First-principles data

| formula | space group | case | functional | remark | result |
|---|---|---|---|---|---|
| (001)-oriented Cs₂CaF₄ surface | I4/mmm | 22.1-Å-thick slab | DFT-PBEsol | - | surface energy σ 0.14 J/m^2 |
| La₂Au₃Cu | Pmm2 | Cd substituting for Au (next to 3 Au), 1-in-12 replacement | WC | doubtful: it includes the strain energy of another functional's geometry | ΔE_sub 0.62 eV |
| Z phase (NbCrN) | - | Hf substituting for Nb, 1-in-8 replacement | DFT-PBEsol | - | mean density of states in a window of roughly ±0.4 eV centred on EF 0.386 states/eV per atom |
| Ag3Te | I4/mmm | - | r²SCAN+D4+SOC | doubtful: it includes the strain energy of another functional's geometry | E_form 0.03 eV per atom |
| Ca3Mg4 | P63/m | (0001) surface, 13.6 Å film | rMS-RPBEl | - | electron work function 3.02 eV |
| Ta₆VRu | I4/mmm | Mo substituting for vanadium, 1-in-4 replacement | hybrid DFT (HSE06) | - | mean density of states in a window of roughly ±0.4 eV centred on EF 0.710 states/eV per atom |
| (110)-oriented MgCdSSe surface | Pmn2₁ | 10.8-Å-thick slab | DFT-PBEsol | - | surface energy σ 0.42 J/m^2 |
| V₈GaC₄ | P1̄ | neutral Ga antisite on the vanadium site (site 1 of 4), cell size N_atoms = 26 | hybrid DFT (HSE06) | - | mean density of states in a window of roughly ±0.4 eV centred on EF 0.427 states/eV per atom |
| (112̄0)-oriented Mg₂CdZnSe₄ surface | P3m1 | 10.4-Å-thick slab | hybrid DFT (HSE06) | - | ionization energy 6.41 eV |
| UNi₄In | F4̄3m | Cd substituting for In, 1-in-4 replacement | DFT-PBEsol | - | lattice constant a 6.913 Å; avg. dopant–NN distance (16 neighbors) 2.890 Å; relative variation of the volume per atom -0.387 % |
| (110)-oriented Y₄ScAg₅ surface | P4/mmm | 7.4-Å-thick slab | DFT-PBEsol | - | electron work function 3.35 eV |
| CdZn7S7Se | Pm | neutral S vacancy (site 1 of 7), 32-atom cell, from the pure elements | DFT (r2SCAN) | - | formation energy E_f 4.20 eV |
| CaMg₃O₄ | Pmmm | neutral vacancy on the O sublattice (site 3 of 3), cell size N_atoms = 32 | hybrid DFT (HSE06) | - | calculated largest spacing between adjacent energy levels near the Fermi level 3.106 eV; calculated electronic gap between occupied and empty levels 3.090 eV |
| (111)-oriented Cu3Au-type ZrPt₃ surface | - | 9.2-Å-thick slab | DFT-PBEsol | - | surface energy σ 2.02 J/m^2 |
| (100)-oriented Zr₂PdH₂ surface | I4/mmm | 6.3-Å-thick slab | DFT-PBEsol | - | calculated band gap 0.00 eV |
| (001)-oriented Ag₄Cu₃ surface | C2/m | 15.1-Å-thick slab | vdW-DF-cx | - | mean density of states in a window of roughly ±0.2 eV centred on EF 0.300 states/eV per atom |